Calculated properties

[optB88-vdW//r2SCAN+rVV10] clean (0001) surface of ruthenium, reaction HfCp(NMe2)3 → Hf(C5H5)(NMe2)2* + NMe2* (HfCp(NMe2)3 = (cyclopentadienyl)tris(dimethylamido)hafnium) at a full inhibitor layer of (dimethylamino)trimethylsilane (bound by SiMe3(NMe2) → SiC5H14N* + ½ H2; 1.9 per nm²), slab cell with a surface area of 1.57 nm² (remark: not checked against measurements; from a constrained structure, not a true saddle; the inhibitors move aside, over an unknown barrier): activation energy Ea referenced to the adsorbed state = 2.34 eV